With DFT-r2SCAN, we obtain for Hf2Rh5Au in Pbam an electronic density of states N(EF) with SO coupling of 0.69 per eV per atom. Calculations on Hf2CoAs in P21/m with DFT-r2SCAN yield an electronic density of states N(EF) with SO coupling of 0.52 per eV per atom. With r2SCAN+rVV10, we obtain for La4AlSbN in Cmcm an electronic density of states N(EF) with SO coupling of 0.69 per eV per atom. Calculations on Ta3Mo in P21/m with DFT-r2SCAN yield an electronic density of states N(EF) with SO coupling of 0.86 per eV per atom. Calculations on CrCo2Ir in Amm2 with DFT-r2SCAN yield an electronic density of states N(EF) with SO coupling of 0.63 per eV per atom and an atomisation energy per atom including spin-orbit effects of 4.81 eV/atom. With DFT-r2SCAN, we obtain for Ba2Pd6SbAs in R-3m an electronic density of states N(EF) with SO coupling of 0.52 per eV per atom. With DFT-r2SCAN, we obtain for CaPtAl in Pbcm an electronic density of states N(EF) with SO coupling of 0.39 per eV per atom and an atomisation energy per atom including spin-orbit effects of 4.61 eV/atom. Calculations on La2ScRh4Sb3 in P-4m2 with DFT-r2SCAN yield an electronic density of states N(EF) with SO coupling of 0.64 per eV per atom. Calculations on FeNb3Te6 in P6322 with r2SCAN+rVV10 yield an electronic density of states N(EF) with SO coupling of 0.45 per eV per atom. With r2SCAN+rVV10, we obtain for La10Sb3Se7 in C2/m an electronic density of states N(EF) with SO coupling of 0.50 per eV per atom. Calculations on ScZn2Sn2 in Cmcm with DFT-r2SCAN yield an electronic density of states N(EF) with SO coupling of 0.26 per eV per atom. Calculations on Hf4AlGeC2 in P-6m2 with DFT-r2SCAN yield an electronic density of states N(EF) with SO coupling of 0.35 per eV per atom.